crystal, space group, system, functional, remark, result
Sr5Bi3, P63/mcm, -, revTPSS, -, mean density of states in a window of roughly ±0.4 eV centred on EF 0.313 states/eV per atom
ordered WGe0.2Si1.8, #42, ε_biax = -1% in the (001) plane, DFT-PBE, -, mean density of states in a window of roughly ±0.4 eV centred on EF 0.151 states/eV per atom; E_strained − E_unstrained 4.510 meV/atom; mean in-plane stress (negative in compression) -5.114 GPa
PtMn3F8, #111, in the Mn3NiF8 lattice, DFT-PBEsol, doubtful, mean density of states in a window of roughly ±0.4 eV centred on EF 0.310 states/eV per atom; near-EF spin polarization 90.57 %
MoNbV2O8, #65, -, MS2, -, mean density of states in a window of roughly ±0.4 eV centred on EF 0.275 states/eV per atom; near-EF spin polarization 62.31 %; maximum atom-resolved spin moment 1.517 μB
W2VTiN2, #5, -, MS2, -, mean density of states in a window of roughly ±0.4 eV centred on EF 0.427 states/eV per atom
EuBi3, P4/mmm, on the lattice of EuSn3, DFT (LDA), -, mean density of states in a window of roughly ±0.4 eV centred on EF 0.532 states/eV per atom; maximum atom-resolved spin moment 7.005 μB
Sn4SiGeP8, Pm, -, DFT-PBE, -, mean density of states in a window of roughly ±0.4 eV centred on EF 0.209 states/eV per atom
Ru5Rh, P-3m1, -1.2% biaxial strain in the (0001) plane, DFT-PBEsol, -, mean density of states in a window of roughly ±0.4 eV centred on EF 0.917 states/eV per atom
Al6Au4Rb, #187, -, DFT-r2SCAN, -, mean density of states in a window of roughly ±0.4 eV centred on EF 0.278 states/eV per atom
Cr4FeZnS8, #216, -, DFT-PBE, not the ground state; doubtful, mean density of states in a window of roughly ±0.4 eV centred on EF 0.407 states/eV per atom; near-EF spin polarization -21.67 %
V2SSeTe2, Cm, -, rVV10, -, mean density of states in a window of roughly ±0.4 eV centred on EF 0.571 states/eV per atom; near-EF spin polarization -15.63 %; maximum atom-resolved spin moment 0.817 μB
Ti5ZrN6, #12, "uniaxial [100] strain of +1.5%, laterally clamped", DFT (LDA), -, mean density of states in a window of roughly ±0.4 eV centred on EF 0.418 states/eV per atom